Compound  Symmetry  Case  Theory  Length of the most stretched In–P bond at 38.5% shear strain [Å]
indium phosphide  F-43m, no. 216  (111)[1-10] shear loading, all other σ_ij = 0  r²SCAN  2.651